Computed values

At the PBE+D3(BJ) level, the (11-20) face of Al3NP2 in P3m1 (slab thickness = 7.2 Å) (remark: doubtful: it includes the strain energy of another functional's geometry) shows a surface energy of 0.8 J/m2.
According to PBEsol, the (110) face of TaP (tantalum phosphide) in I41md (slab thickness = 7.1 Å) (remark: doubtful: it includes the strain energy of another functional's geometry) has a surface energy of 2.6 J/m2.
According to SevenNet-0 (machine-learned potential), the (100) face of ordered W0.5Mo0.5 in Cmmm (slab thickness = 9.5 Å) has a surface energy of 4.3 J/m2.
According to PBE, the (0001) face of Fe2O3 (iron(III) oxide) in R-3c (slab thickness = 6.6 Å) (remark: doubtful: it includes the strain energy of another functional's geometry) has a surface energy of 1.1 J/m2. In experiments on Fe2O3 (haematite, R-3c), the mean surface energy is 1.357 J/m² (surface free energy in vacuo).
According to PBEsol, the (010) surface of InGa3As4 in Cm (8.2 Å film) has a surface energy of 0.5 J/m2.
According to PBEsol, the (11-20) face of InF3 (indium(III) fluoride) in R-3c (slab thickness = 13.5 Å) has a surface energy of 0.7 J/m2.
At the MACE-MPA-0 (machine-learned potential) level, the (10-10) surface of Sc2VN3 in P-3m1 (7.9 Å film) shows a surface energy of 2.0 J/m2.
At the r²SCAN level, the (11-20) surface of Y4AgHg2In in R-3m (7.8 Å film) shows a surface energy of 1.0 J/m2.
At the PBE+D3 level, the (100) face of ordered Sn0.5Ge0.5O2 in Cmmm (slab thickness = 9.7 Å) (remark: doubtful: it includes the strain energy of another functional's geometry) shows a surface energy of 1.3 J/m2.
At the revPBE+D3(BJ) level, the (001) face of BaSi (barium monosilicide) in Cmcm (slab thickness = 10.2 Å) (remark: doubtful: it includes the strain energy of another functional's geometry) shows a surface energy of 0.8 J/m2.
According to PBE, the (110) face of Ta2V in I4/mmm (slab thickness = 9.0 Å) (remark: doubtful: it includes the strain energy of another functional's geometry) has a surface energy of 2.4 J/m2.
At the optB86b-vdW level, the (010) face of PbTe (lead(II) telluride) in P63/mmc (slab thickness = 15.5 Å) (remark: doubtful: it includes the strain energy of another functional's geometry) shows a surface energy of 0.4 J/m2.
At the PBEsol level, the (100) face of CoNiSi4 in Pmmn (slab thickness = 5.6 Å) shows a surface energy of 1.9 J/m2.
At the PBEsol level, the (110) face of L10 AuCu in P4/mmm (slab thickness = 8.0 Å) shows a surface energy of 1.4 J/m2.
According to PBE, the (010) surface of SnSiO4 in Cmmm (12.7 Å film) (remark: doubtful: it includes the strain energy of another functional's geometry) has a surface energy of 1.0 J/m2.
According to PBEsol, the (010) face of Ga2AlSb3 in Imm2 (slab thickness = 19.5 Å) has a surface energy of 0.5 J/m2.